DFT results

DFT-PBEsol run on cubic YGaF6 (space group Fm-3m) finished: computed band gap = 6.69 eV
GW (G0W0@PBEsol) run on orthorhombic SrPdH4 (space group Immm), +1.5% shear, axes [001] and [100] finished: computed band gap = 2.76 eV
DFT-r2SCAN run on CuSc2O (space group R3m) finished: computed band gap = 0.00 eV
DFT-HSE06 run on trigonal Zn6S3Se2Te (space group P3m1), biaxially strained by +1.5% in the (0001) plane, cell otherwise fixed finished: computed band gap = 1.25 eV